Simulation summary

bare Al(100), one impact of a neutral 50 eV Ar atom, incident along the normal, aimed at a point 0.1 Å from the highest Al atom, on a line that passes 0.10 Å from Al at the top and 1.90 Å from Al 2.1 Å below the top, slab at 0 K, depths below the host's highest atom, negative above it by r²SCAN molecular dynamics (remark: one trajectory, not a mean) → distance from the projectile to its nearest atom (at 31.5 fs) 2.77 Å, distance from the projectile to its nearest atom (at 61 fs) 2.82 Å, distance from the projectile to its nearest atom (at 146.3 fs) 3.15 Å, distance from the projectile to its nearest atom (at 196.9 fs) 3.14 Å, distance from the projectile to its nearest atom (at 215.8 fs) 3.36 Å, distance from the projectile to its nearest atom (at 253.5 fs) 4.11 Å
CH3-functionalized amorphous SiO2 (4.1 Si-CH3 per nm²), one impact of a neutral 25 eV Ar atom, incident along the normal, aimed at a point 0.1 Å from the middle of the widest gap between the top atoms, on a line that passes 1.83 Å from O 1.7 Å below the top and 1.53 Å from O 2.5 Å below the top, slab at 0 K, depth below the host's uppermost atom (above it counts as negative) by r²SCAN molecular dynamics (remark: one trajectory, not a mean; a learned potential made the glass) → distance from the projectile to its nearest atom (at 38.8 fs) 1.92 Å, distance from the projectile to its nearest atom (at 44.8 fs) 1.76 Å, distance from the projectile to its nearest atom (at 127.3 fs) 2.41 Å, distance from the projectile to its nearest atom (at 286.3 fs) 2.60 Å, distance from the projectile to its nearest atom (at 467.8 fs) 2.83 Å, distance from the projectile to its nearest atom (at 637.3 fs) 2.99 Å
H-passivated Si(110) (one H per top-layer Si), one impact of a neutral 25 eV Ar atom, normal incidence, impact parameter 1.30 Å to H (1.2 Å above the top) and 1.31 Å to Si (at the top), slab at 0 K, depths below the host's highest atom, negative above it by r²SCAN molecular dynamics (remark: one trajectory, not a mean) → distance from the projectile to its nearest atom (at 42.4 fs) 2.23 Å, distance from the projectile to its nearest atom (at 50.9 fs) 2.18 Å, distance from the projectile to its nearest atom (at 61.2 fs) 1.78 Å, distance from the projectile to its nearest atom (at 102.8 fs) 2.71 Å, distance from the projectile to its nearest atom (at 207.5 fs) 2.52 Å, distance from the projectile to its nearest atom (at 304.3 fs) 2.64 Å
GaN(0001) with 0.75 ML Cl (three per four top-layer Ga atoms), one impact of a neutral 25 eV Ar atom, along the surface normal, aiming point 0.1 Å from the uppermost Ga atom, trajectory missing Cl 1.8 Å above the top by 1.78 Å and Cl 1.8 Å above the top by 1.85 Å, 0 K slab, depth d > 0 below the host's highest atom, d < 0 above it by r²SCAN molecular dynamics (remark: one trajectory, not a mean) → distance from the projectile to its nearest atom (at 41.8 fs) 1.65 Å, distance from the projectile to its nearest atom (at 46.4 fs) 1.79 Å, distance from the projectile to its nearest atom (at 138.4 fs) 3.00 Å, distance from the projectile to its nearest atom (at 220.3 fs) 3.27 Å, distance from the projectile to its nearest atom (at 270.8 fs) 3.17 Å, distance from the projectile to its nearest atom (at 338.2 fs) 4.04 Å
fluorinated m-HfO2(-111) (18.3 F/nm²), one impact of a neutral 25 eV Cl atom, normally incident, aimed 1.14 Å from F at height 1.0 Å and 1.30 Å from Hf at depth 0.5 Å, substrate temperature 0 K, depths relative to the highest substrate atom, negative above it by r²SCAN molecular dynamics (remark: one trajectory, not a mean) → distance from the projectile to its nearest atom (at 0.8 fs) 3.24 Å, distance from the projectile to its nearest atom (at 6.2 fs) 2.66 Å, distance from the projectile to its nearest atom (at 11.6 fs) 2.11 Å, distance from the projectile to its nearest atom (at 17.1 fs) 1.67 Å, distance from the projectile to its nearest atom (at 23.3 fs) 1.63 Å, distance from the projectile to its nearest atom (at 30.4 fs) 1.98 Å
bare amorphous InGaZnO4, one impact of a neutral 25 eV Cl atom, normal incidence, impact parameters 0.86 Å to O (2.0 Å deep) and 1.02 Å to Zn (2.0 Å deep), slab at 0 K, depth measured from the topmost host atom, positive inward by r²SCAN molecular dynamics (remark: one trajectory, not a mean; a learned potential made the glass) → distance from the projectile to its nearest atom (at 32.7 fs) 1.46 Å, distance from the projectile to its nearest atom (at 49.4 fs) 1.85 Å, distance from the projectile to its nearest atom (at 101.9 fs) 1.80 Å, distance from the projectile to its nearest atom (at 143.1 fs) 1.89 Å, distance from the projectile to its nearest atom (at 185.1 fs) 1.67 Å, distance from the projectile to its nearest atom (at 269.7 fs) 1.75 Å
monolayer of WS2, one impact of a neutral 5 eV Cl atom, incident along the normal, on a line that passes 0.49 Å from S at the top and 1.42 Å from W 1.6 Å below the top, slab at 0 K, depths below the host's highest atom, negative above it by r²SCAN molecular dynamics (remark: one trajectory, not a mean) → distance from the projectile to its nearest atom (at 95.9 fs) 2.13 Å, distance from the projectile to its nearest atom (at 115 fs) 2.62 Å, distance from the projectile to its nearest atom (at 135.1 fs) 3.46 Å
reconstructed bare β-Si3N4(0001), one impact of a neutral 25 eV Ar atom, normal incidence, impact parameters 0.67 Å to N (0.5 Å deep) and 1.64 Å to Si (0.9 Å deep), slab at 0 K, depth measured from the topmost host atom, positive inward by r²SCAN molecular dynamics (remark: one trajectory, not a mean) → distance from the projectile to its nearest atom (at 1.2 fs) 3.35 Å, distance from the projectile to its nearest atom (at 7.1 fs) 2.72 Å, distance from the projectile to its nearest atom (at 13.1 fs) 2.12 Å, distance from the projectile to its nearest atom (at 19.7 fs) 1.73 Å, distance from the projectile to its nearest atom (at 21.2 fs) 1.72 Å, distance from the projectile to its nearest atom (at 29.4 fs) 2.01 Å
F-covered W(110) (14.2 F nm⁻², added to the bare surface), one impact of a neutral 15 eV Ar atom, along the surface normal, aimed 0.1 Å off the outermost atom (F), line of flight 0.08 Å from F located 1.6 Å above the top and 1.37 Å from W at the top, substrate at 0 K, depths positive below the host's highest atom, negative above by r²SCAN molecular dynamics (remark: one trajectory, not a mean) → distance from the projectile to its nearest atom (at 1.3 fs) 3.24 Å, distance from the projectile to its nearest atom (at 8.9 fs) 2.59 Å, distance from the projectile to its nearest atom (at 16.6 fs) 1.98 Å, distance from the projectile to its nearest atom (at 24.6 fs) 1.67 Å, distance from the projectile to its nearest atom (at 26.4 fs) 1.69 Å, distance from the projectile to its nearest atom (at 57.4 fs) 2.18 Å